Calculated properties

Q: What does r2SCAN give for lanthanum trifluoride (LaF3) in No. 59?
A: The ΔEf is -4.41 eV atom⁻¹.
Experimentally, LaF3 (hexagonal, P-3c1) has a formation enthalpy of -1700 kJ/mol (298 K).

Task: estimate the r2SCAN+U result for Na2Co2F7 in No. 12.
Answer: average electron effective mass 12.00 m₀